DFT results

Crystal & Space group & System & measured & Theory & Remark & Result \\
\hline
WIr5Al4 & #123 & - & - & LDA & doubtful: it includes the strain energy of another functional's geometry & formation energy from the elements -0.77 eV per atom \\
BN & F-43m & +3.6% uniaxial strain along [111], other dimensions held & unstrained BN (cubic, F-43m): band gap 6.5 eV & r²SCAN & - & calculated Eg 4.88 eV \\
Ag2HgSiS2Se2 & #42 & - & - & HISS+SOC & - & calculated Eg 1.57 eV \\
Hg5Se4Te & R3m & - & - & PBEsol & - & volume per atom 29.9 Å³/atom \\
Ti10PbSi & #12 & - & - & r²SCAN & - & DOS within ~0.4 eV of EF 1.135 states/eV per atom \\
Hf3NbC4 & #47 & - & - & optB88-vdW & - & volume per atom 12.2 Å³/atom \\
ordered Hf0.5Zr0.5O2 & #119 & - & - & PET-OMat-S (machine-learned potential) & - & orientation-averaged phonon thermal conductivity at 300 K 13.69 W/m·K; 300 K lattice thermal conductivity (LTC) transverse to the c axis 16.83 W/m·K; lattice thermal conductivity parallel to c (300 K) 7.412 W/m·K; isotopically pure lattice thermal conductivity κ_pure at 300 K, averaged over x, y and z 13.78 W/m·K \\
KSnP & #160 & - & - & HSE06 & - & calculated Eg 1.49 eV \\
B2Al4AsSb5 & #156 & shear strain of +4.5% between the [0001] and [1-100] directions & - & HSE06 & - & calculated Eg 0.39 eV \\
Pd3Se2 & #155 & - & - & vdW-DF & - & calculated Eg 0.00 eV \\
NaCuC2 & #123 & -1% (110) biaxial strain & - & r²SCAN & - & frequency of the lowest Γ-point optical mode (negative values denote imaginary frequencies) 99.14 cm^-1 \\
1T-platinum disulphide & - & -1.5% (10-10) biaxial strain & unstrained PtS2 (P-3m1): band gap 0.95 eV & HSE06+D3 & - & calculated Eg 1.27 eV \\